Crystal  Symmetry  System  measured  Functional  Remark  Result
AgAcSeO6  P312, No. 149  lattice parameters set to AcAgTeO6 values  -  GGA-PBEsol  -  reflectance (589 nm) 21.06 %; 589 nm refractive index 1.640; extinction coefficient at 589 nm 1.158; 193 nm refractive index 2.072; extinction coefficient at 193 nm 0.485
Ga2Ni4Ir2C  P4/mmm, No. 123  -  -  SCAN+rVV10  -  density of states within about 0.2 eV of the Fermi energy 0.248 states/eV per atom
ZnSnPb2Te4  R-3m, No. 166  -  -  GGA-PBEsol  -  computed VBM–CBM gap 0.00 eV
Ni2SiSe4  Fd-3m  -  -  WC  -  density of states within about 0.4 eV of the Fermi energy 0.593 states/eV per atom
InB4N2As3  R3m, No. 160  -  -  BEEF-vdW  -  density of states within about 0.2 eV of the Fermi energy 0.131 states/eV per atom
Ir7Cr  Fm-3m, No. 225  +3% isotropic strain within the (111) plane  -  r²SCAN  -  magnetic moment per atom 0.24 Bohr magnetons per atom
HgK2SiTe4  I-42m, No. 121  uniaxially strained by +1.5% along [001], zero transverse strain  -  r²SCAN  -  elastic strain energy 1.223 meV/atom; σ (uniaxial, tension positive) 0.805 GPa
Os2PuGe2  I4/mmm, No. 139  -  -  GGA-PBEsol  -  mean atomic volume 17.4 Å³ per atom
MoTiCN  R3m, No. 160  -  -  LAK  -  density of states within about 0.2 eV of the Fermi energy 0.362 states/eV per atom; average Fermi velocity 5.543 10⁵ m/s
UCo2  Fd-3m  -  -  PBEsol+SOC  -  magnetic moment per atom 0.17 Bohr magnetons per atom
EuAgTeF  P4/nmm  -  -  SevenNet-0 (machine-learned potential)  -  shear modulus (VRH average) 17.27 GPa; E_Hill 46.76 GPa; second-order elastic constant C11 80.15 GPa; second-order elastic constant C12 38.00 GPa; second-order elastic constant C13 44.44 GPa; second-order elastic constant C33 67.06 GPa
CoIrMnGe  F-43m, No. 216  -  -  r²SCAN  -  theoretical density 12.10 g/cm3; average distance from each atom to its closest neighbor 2.565 Å; a 5.924 Å; average of the 8 shortest interatomic distances from the Ir site 2.565 Å
GaCo6MgC2  Fm-3m, No. 225  -  -  PET-OMat-S (machine-learned potential)  -  mean atomic volume 10.5 Å³ per atom
WFe2Zn  P4/mmm  -  -  PET-OMat-S (machine-learned potential)  doubtful: it relaxed to a cell whose proportions differ from the given one's by over 8%; without LO-TO splitting  maximum zone-center phonon frequency (no LO-TO splitting) 258 cm⁻¹
cotunnite-type CdF2  -  +2% isotropic strain within the (010) plane  unstrained CdF2 (cubic fluorite, Fm-3m): band gap = 8.0 eV  HSE06  -  computed VBM–CBM gap 4.90 eV
SnHg2GeSb3P  P1, No. 1  -  -  r²SCAN  -  computed VBM–CBM gap 0.00 eV
InCdGaF6  P312  -  -  SCAN+rVV10  -  computed min. direct gap 3.121 eV
Mo4SSe6Te  Cm, No. 8  -  -  HSE06+D3(BJ)  -  computed VBM–CBM gap 1.17 eV
Ru2La3Ge3  C2/m, No. 12  -  -  PET-OMAD-S (machine-learned potential)  -  mean atomic volume 22.6 Å³ per atom
UO2Cl2  R-3m, No. 166  -  -  r2SCAN+D3(BJ)  doubtful  mh* (harmonic average over directions) 2.438 m₀
BiIn2Se  P4/mmm, No. 123  -  -  PET-OMat-S (machine-learned potential)  -  bulk modulus 44 GPa
MoH3F3  R3m, No. 160  under 8 GPa pressure  -  DD-RSH-CAM  -  computed VBM–CBM gap 5.78 eV
CuBa4O5  I4/m, No. 87  -  -  GGA-PBEsol  -  maximum spin magnetic moment on a single atom 0.534 μ_B
Ni6CrSb  P4/mmm, No. 123  -  -  PBEsol+SOC  -  magnetic moment per atom 0.31 Bohr magnetons per atom